Computed values

HfTaTe [P4/nmm] by r²SCAN+rVV10 → mass density 11.78 g cm⁻³, decomposition energy ΔEd (compound minus competing phases) 26 meV per atom, cohesive energy (E_coh) 6.36 eV/atom, Fermi-level density of states 0.57 per eV per atom
cubic double perovskite NaBa2OsO6, (110) facet by r²SCAN → γ_surf 0.74 J/m2
cubic zirconium(IV) nitride by r²SCAN → mean specific surface energy of the Wulff polyhedron 2.00 J/m2, flatness of the Wulff polyhedron 1, elongation of the Wulff polyhedron 1, sphericity of the equilibrium crystal shape 0.98, E_f of a 5 nm nanoparticle -1.576 eV/atom
Cs3TlGa4Te8 [P2] by r²SCAN → mass density 4.89 g cm⁻³, cohesive energy (E_coh) 2.86 eV/atom
LaPr2BiO4I4 [P4mm] by r²SCAN (remark: 4f levels left out) → theoretical band gap 2.99 eV
Li2HgGeO4 [Pmn21] by r²SCAN → heat of formation -1.69 eV/atom
Sr7Cu16PdO24 [Pmm2] by r²SCAN+U → volume 13.4 Å^3/atom
Cs4Bi2O5 [C2/m], (010) facet by r²SCAN+rVV10 → γ_surf 0.43 J/m2
CdIn2Te4 (cadmium indium telluride) [I-42m] by r²SCAN+rVV10 → B0 30 GPa
PrCo2Al [Pmma] by r²SCAN → heat of formation -0.21 eV/atom
K24Mg3AlI32 [R3m] by r²SCAN+rVV10 → volume 44.3 Å^3/atom
NaSr(BF4)(SO4) [Pmmn], (100) surface by r²SCAN → ionization potential (IP) 7.23 eV
hexagonal GeSb4Te7 [P-3m1] by r²SCAN+D4 → shear modulus G 21 GPa, E 52 GPa
Ba3O2(O2) [I4/mmm] by r²SCAN → volume 19.7 Å^3/atom
Zr3AlGe2Si3 [Cmcm], (301) facet by r²SCAN → γ_surf 1.64 J/m2
HgV2TeO8 [P21/c] by r²SCAN → shear modulus G 15 GPa, E 38 GPa